We ran transition-state theory on rev-vdW-DF2//r²SCAN+rVV10 (no better than guessing on published processes) on the initial uptake of MoF6 with no inhibitor on Si0.5Ge0.5(100)-(2×1), with one H on each dimer atom versus amorphous Si3N4 with 4.3 NH2 and 4.3 NH per nm² (at 10 Pa precursor) (remark: this method missed its lab check on sticking probabilities; first steps on ideal surfaces, not a film's selectivity; one patch of a glass that a learned potential made; the slab has a lower form; this approach missed its lab check on selectivity; uptake on H-terminated SiGe may be too high) and found that its log10(rate on H-terminated SiGe / rate on Si3N4) at 550 °C is -3.8.